First-principles data

Q: What does HSE06 give for interstitial C near the interface of nitrided SiO2 on the polar faces of 4H-SiC (0.6 Å into the amorphous SiO2 from interface 2, the C face, (000-1), of 4H-SiC against nitrided SiO2, bonded to 1 C + 3 Si at charge +2, bonded to 1 C + 2 Si at charge -4) (remark: one site in one model; its rebonding leaves an atom further out short of a bond; the defect moves or rebonds away from this site)?
A: The net spin moment (charge state -2) is 2 μB, the length of the C atom's shortest bond, to C (charge state -2) is 1.406 Å, the intrinsic atomic orbital (IAO) charge of the C atom (charge state -2) is -0.63 e and the largest Hirshfeld spin of one atom, on C (charge state -2) is 0.63 μB.

Q: What does HSE06 give for oxygen-vacancy–sulfur complex near the interface of an amorphous HfO2 film on amorphous InGaZnO4 (depth in a-HfO2 = 0.0 Å, relative to interface 1) (remark: one site in one model; the passivant doesn't stay bonded at the defect)?
A: The net spin moment (charge state +5) is 1 μB, the length of the S atom's shortest bond, to O (charge state +5) is 1.505 Å, the intrinsic atomic orbital (IAO) charge of the S atom (charge state +5) is 1.23 e and the largest Hirshfeld spin of one atom, on S (charge state +5) is 0.49 μB.

Task: estimate the HSE06 result for a vacant Si site near the SiO2/Si(001) interface (structural model 3) (7.6 Å on the Si side of interface 1, site bonded to 4 Si atoms) (remark: one site in one model).
Answer: net spin moment (charge state -1) 1 μB, shortest distance across the vacancy, Si-Si (charge state -1) 2.69 Å and largest Hirshfeld spin of one atom, on Si (charge state -1) 0.46 μB

Q: What does HSE06 give for an O vacancy near the interface of HfO2/SiO2 on the (110) surface of Si (1.2 Å deep in a-SiO2 from interface 1 with the top (110) surface of Si, 2-fold Si-coordinated site) (remark: one site in one model)?
A: The net spin moment (charge state +1) is 1 μB, the shortest distance across the vacancy, Si-Si (charge state +1) is 4.26 Å and the largest Hirshfeld spin of one atom, on Si (charge state +1) is 0.58 μB.